DFT results

When the sodium manganese indium sulfide Na₃Mn₂InS₆ in P1̄, No. 2 is calculated with r2SCAN, the nearest neighbours (Mn–S) is 2.38 Å, the nearest neighbours (In–S) is 2.56 Å and the nearest neighbours (Na–S) is 2.76 Å.

When C₁₅H₁₆ClCuN₃O₂ in P1̄, No. 2 is calculated with r2SCAN+rVV10, the nearest neighbours (H–O) is 0.99 Å, the nearest neighbours (H–C) is 1.08 Å, the nearest neighbours (C–O) is 1.28 Å, the nearest neighbours (N–C) is 1.30 Å, the nearest neighbours (C–C) is 1.39 Å and the nearest neighbours (N–Cu) is 1.93 Å.